Calculated properties

* Y$_3$GeO$_7$ (C222$_1$): r²SCAN and HSE06 second-order elastic constant C$_{44}$ 105 GPa, second-order elastic constant C$_{55}$ 107 GPa, second-order elastic constant C$_{66}$ 72.6 GPa
* SrLaAl3O7 (Cmm2): r2SCAN second-order elastic constant C$_{11}$ 207 GPa, second-order elastic constant C$_{12}$ 71.9 GPa, second-order elastic constant C$_{13}$ 66.5 GPa, second-order elastic constant C$_{22}$ 241 GPa, second-order elastic constant C$_{23}$ 80.2 GPa, second-order elastic constant C$_{33}$ 191 GPa
* AgZnGaSe$_3$ (Cm): r²SCAN+rVV10 and r²SCAN second-order elastic constant C$_{44}$ 24.4 GPa, second-order elastic constant C$_{55}$ 22.7 GPa, second-order elastic constant C$_{66}$ 15.1 GPa, second-order elastic constant C$_{15}$ -2.1 GPa, second-order elastic constant C$_{25}$ -6.6 GPa, second-order elastic constant C$_{35}$ 7.5 GPa
* MgGa2SiN4 (I-42m): r2SCAN second-order elastic constant C$_{11}$ 300 GPa, second-order elastic constant C$_{12}$ 134 GPa, second-order elastic constant C$_{13}$ 159 GPa, second-order elastic constant C$_{33}$ 250 GPa, second-order elastic constant C$_{44}$ 170 GPa, second-order elastic constant C$_{66}$ 146 GPa
* BaAg$_2$F$_8$ (I$\bar{4}$): r2SCAN second-order elastic constant C$_{11}$ 38.8 GPa, second-order elastic constant C$_{12}$ 26.8 GPa, second-order elastic constant C$_{13}$ 21.0 GPa, second-order elastic constant C$_{33}$ 35.0 GPa, second-order elastic constant C$_{44}$ 9.2 GPa, second-order elastic constant C$_{66}$ 11.9 GPa
* MoO$_3$ (Pc): r²SCAN+rVV10 and r²SCAN second-order elastic constant C$_{46}$ 7.5 GPa
* CdZnSeS (P3m1): r2SCAN second-order elastic constant C$_{11}$ 84.8 GPa, second-order elastic constant C$_{12}$ 45.1 GPa, second-order elastic constant C$_{13}$ 41.3 GPa, second-order elastic constant C$_{33}$ 120 GPa, second-order elastic constant C$_{44}$ 18.2 GPa, second-order elastic constant C$_{14}$ -0.6 GPa
* Y$_2$ScInS$_6$ (R3): r2SCAN second-order elastic constant C$_{11}$ 120 GPa, second-order elastic constant C$_{12}$ 69.5 GPa, second-order elastic constant C$_{13}$ 55.7 GPa, second-order elastic constant C$_{33}$ 103 GPa, second-order elastic constant C$_{44}$ 27.6 GPa, second-order elastic constant C$_{14}$ 0.6 GPa
* Ag$_2$Al$_2$SeS$_3$ (C2): r2SCAN second-order elastic constant C$_{44}$ 25.7 GPa, second-order elastic constant C$_{55}$ 16.5 GPa, second-order elastic constant C$_{66}$ 25.7 GPa, second-order elastic constant C$_{15}$ -8.8 GPa, second-order elastic constant C$_{25}$ 0.0 GPa, second-order elastic constant C$_{35}$ 2.8 GPa
* Sc$_2$AlMoO$_6$ (R3): r²SCAN+U and HSE06 second-order elastic constant C$_{15}$ -21.8 GPa
* Dy$_3$GaO$_6$ (Cmc2$_1$): r2SCAN second-order elastic constant C$_{44}$ 62.5 GPa, second-order elastic constant C$_{55}$ 54.7 GPa, second-order elastic constant C$_{66}$ 53.4 GPa
* Ba$_3$FeSbO$_7$ (I4mm): r²SCAN+U and HSE06 second-order elastic constant C$_{11}$ 218 GPa, second-order elastic constant C$_{12}$ 75.9 GPa, second-order elastic constant C$_{13}$ 64.0 GPa, second-order elastic constant C$_{33}$ 117 GPa, second-order elastic constant C$_{44}$ 45.7 GPa, second-order elastic constant C$_{66}$ 88.2 GPa
* CuAl$_5$Se$_8$ (C2): r2SCAN second-order elastic constant C$_{46}$ 0.3 GPa
* InGa3As4 (P-43m): r²SCAN+rVV10 and r²SCAN second-order elastic constant C$_{11}$ 108 GPa, second-order elastic constant C$_{12}$ 51.7 GPa, second-order elastic constant C$_{44}$ 52.7 GPa
* Ho$_3$GaS$_6$ (Cmc2$_1$): r2SCAN second-order elastic constant C$_{44}$ 26.4 GPa, second-order elastic constant C$_{55}$ 28.7 GPa, second-order elastic constant C$_{66}$ 26.1 GPa
* BaSrGeO4 (P212121): r2SCAN second-order elastic constant C$_{44}$ 39.0 GPa, second-order elastic constant C$_{55}$ 47.6 GPa, second-order elastic constant C$_{66}$ 33.1 GPa
* PbRe2O8 (P31m): r2SCAN second-order elastic constant C$_{11}$ 66.1 GPa, second-order elastic constant C$_{12}$ 35.3 GPa, second-order elastic constant C$_{13}$ 13.3 GPa, second-order elastic constant C$_{33}$ 24.9 GPa, second-order elastic constant C$_{44}$ 12.9 GPa, second-order elastic constant C$_{15}$ 5.0 GPa
* BaCoF$_4$ (Cc): PBEsol+U second-order elastic constant C$_{46}$ -0.3 GPa
* BiIn3S4 (Cc): r²SCAN+rVV10 and r²SCAN second-order elastic constant C$_{46}$ -2.6 GPa
* CaZrSi$_2$O$_7$ (C2): r2SCAN second-order elastic constant C$_{11}$ 273 GPa, second-order elastic constant C$_{12}$ 89.9 GPa, second-order elastic constant C$_{13}$ 108 GPa, second-order elastic constant C$_{22}$ 207 GPa, second-order elastic constant C$_{23}$ 125 GPa, second-order elastic constant C$_{33}$ 225 GPa
* Ga$_4$AlSb$_5$ (R3m): r²SCAN+rVV10 and r²SCAN second-order elastic constant C$_{11}$ 108 GPa, second-order elastic constant C$_{12}$ 33.6 GPa, second-order elastic constant C$_{13}$ 27.3 GPa, second-order elastic constant C$_{33}$ 114 GPa, second-order elastic constant C$_{44}$ 30.3 GPa, second-order elastic constant C$_{14}$ -9.1 GPa
* AgC12N2H8Cl (C2): r²SCAN+rVV10 and r²SCAN second-order elastic constant C$_{44}$ 4.7 GPa, second-order elastic constant C$_{55}$ 7.0 GPa, second-order elastic constant C$_{66}$ 6.9 GPa, second-order elastic constant C$_{15}$ -8.9 GPa, second-order elastic constant C$_{25}$ -2.8 GPa, second-order elastic constant C$_{35}$ -0.8 GPa
* HfV$_2$O$_6$ (Cm): r²SCAN+U and HSE06 second-order elastic constant C$_{46}$ 5.7 GPa
* Cr2VS4 (Cm): r²SCAN and HSE06 second-order elastic constant C$_{11}$ 142 GPa, second-order elastic constant C$_{12}$ 44.4 GPa, second-order elastic constant C$_{13}$ 41.3 GPa, second-order elastic constant C$_{22}$ 154 GPa, second-order elastic constant C$_{23}$ 56.0 GPa, second-order elastic constant C$_{33}$ 161 GPa